Simulation summary

According to r2SCAN+rVV10, KLiNbBr6 [C2/c, monoclinic] has a distance to the convex hull of 47 meV per atom, a cohesive energy Ec of 3.40 eV per atom and a calculated density of 3.65 g cm⁻³.
According to r²SCAN, La4Co3Cu [Pmm2] has a n(Cu 3d) per atom summed over filled states of 9.6 and a barycentre of the filled part of the Cu 3d band referenced to the Fermi energy of -3.49 eV.
According to r2SCAN+rVV10, NaBaYBr6 [P-31c, trigonal] has a magnitude of the Br quadrupole coupling constant of 69.0 MHz and a highest ν_NQR(Br) of 36.8 MHz.
At the r²SCAN level, YSc6Mg [P-6m2, hexagonal] shows an interband contribution to ε2 at 0.5 eV of 47, an interband contribution to ε2 at 0.75 eV of 39, an interband contribution to ε2 at 1 eV of 31, an interband contribution to ε2 at 1.25 eV of 28, an interband contribution to ε2 at 1.5 eV of 23 and an interband contribution to ε2 at 2 eV of 17.